Simulation summary

crystal & system & theory & remark & calculated gap between the doped cell's filled and empty bands (at the sampled k-points) [eV] \\
\hline
Bi-doped In₂O₃ (Ia-3, 9.5×10²⁰ cm⁻³, 3.12% of In sites substituted) & neutral dopant in a periodic supercell, site coordinated by 6 O, undoped r2SCAN lattice parameters, site symmetry -3, without SOC & HSE06 on r2SCAN geometries & not checked against measurements; another form is close in energy, and other methods may prefer it & 1.775 \\
GaAs (F-43m) with Pb on 3.12% of the Ga sites (6.9×10²⁰ cm⁻³) & periodic array of neutral dopants, at the undoped r2SCAN lattice, no spin-orbit coupling & TASK on r2SCAN geometries & not checked against measurements; a negative gap means that bands overlap & -0.282 \\
Fd-3m Si_(1−x)O_x with x = 0.781% (3.9×10²⁰ substitutional O atoms per cm³) & periodic impurities in the neutral charge state, lattice vectors from r2SCAN before doping, defect point group C_2v, SOC off & LAK on r2SCAN geometries & not checked against measurements; other states lie between the host-like edges & 0.649 \\
Mn-substituted 3C-SiC (F-43m) at a doping level of 1.5×10²¹ atoms/cm³ (3.12% of Si lattice positions) & periodically repeated neutral dopants, lattice constants fixed at the undoped r2SCAN values, no SOC & HSE06 on r2SCAN geometries & not checked against measurements; a negative gap means that bands overlap & -0.132 \\
indium-doped CdTe (F-43m) with a dopant concentration of 9.0×10²⁰ atoms/cm³ (6.25% of the cadmium replaced) & neutral dopants in a periodic supercell, lattice constants fixed at the undoped r2SCAN+rVV10 values, without SOC & LAK on r2SCAN geometries & not checked against measurements; a negative gap means that bands overlap; its carriers are neither clearly free nor bound & -0.371 \\
MgZnO₂ (Pmc2₁) with 6.25% Ge substitution for Zn (1.3×10²¹ cm⁻³) & ordered alloy, periodic neutral dopants, undoped r2SCAN lattice, site symmetry m, no SOC & TASK on r2SCAN geometries & not checked against measurements; another form is close in energy, and other methods may prefer it & 2.424 \\
4H-SiC:Pb (P63mc, [Pb] = 1.3×10²¹ cm⁻³, 2.78% of Si sites) & dopants: neutral and periodic, site: hexagonal, neighbors: 4 C, lattice: undoped r2SCAN, site symmetry: 3m, SOC: off & LAK on r2SCAN geometries & not checked against measurements; another form is close in energy, and other methods may prefer it & 2.904 \\